Simulation summary

gas-phase dissociation MoCpMe(CO)⁺ → MoCpMe + CO⁺ by ωB97M-V//ωB97X-D3(BJ) (remark: not checked against measurements) → dissociation energy at 0 K 9.48 eV
gas-phase dissociation InCl(NEt2)⁺ → In(NEt2) + Cl⁺ by ωB97M-V//ωB97X-D3(BJ) (remark: not checked against measurements; the ion is at best metastable) → dissociation energy at 0 K 8.55 eV
gas-phase dissociation Al(vinyl)3⁺ → Al(vinyl)2⁺ + C2H3 by ωB97M-V//ωB97X-D3(BJ) (remark: not checked against measurements) → dissociation energy at 0 K 1.24 eV
the gas-phase dissociation WF5(NHtBu)⁻ → WF4(NHtBu) + F⁻ by ωB97M-V//ωB97X-D3(BJ) (remark: not checked against measurements) → dissociation energy at 0 K 3.68 eV
gas-phase dissociation PH(NMe2)⁺ → PH⁺ + NMe2 by ωB97M-V//ωB97X-D3(BJ) (remark: not checked against measurements) → dissociation energy at 0 K 6.32 eV
gas-phase unimolecular decomposition of the ZnClBr cation to ZnBr + Cl⁺ by ωB97M-V//ωB97X-D3(BJ) (remark: not checked against measurements) → dissociation energy at 0 K 6.47 eV
MoCl<sub>2</sub>Br<sub>3</sub>⁻(g) → MoClBr<sub>3</sub>⁻(g) + Cl(g) by ωB97M-V//ωB97X-D3(BJ) (remark: not checked against measurements) → dissociation energy at 0 K 3.09 eV
breakup of the free negative ion TiHCl⁻ into TiCl and H⁻ fragments by ωB97M-V//ωB97X-D3(BJ) (remark: not checked against measurements; a ground state's spin is unsure) → dissociation energy at 0 K 2.99 eV
reaction SiH<sub>2</sub>⁺(g) → SiH⁺(g) + H(g) by ωB97M-V//ωB97X-D3(BJ) (remark: not checked against measurements) → dissociation energy at 0 K 1.96 eV
TaBr<sub>2</sub>⁻(g) → TaBr⁻(g) + Br(g) by ωB97M-V//ωB97X-D3(BJ) (remark: not checked against measurements; includes a large, rough spin-orbit shift; a ground state's spin is unsure) → dissociation energy at 0 K 4.80 eV
gas-phase dissociation AlH(NEtMe2)⁺ → AlH + NEtMe2⁺ by ωB97M-V//ωB97X-D3(BJ) (remark: not checked against measurements) → dissociation energy at 0 K 2.13 eV
breakup of the free negative ion TaCl(OH)⁻ into Ta(OH) and Cl⁻ fragments by ωB97M-V//ωB97X-D3(BJ) (remark: not checked against measurements; a ground state's spin is unsure) → dissociation energy at 0 K 2.67 eV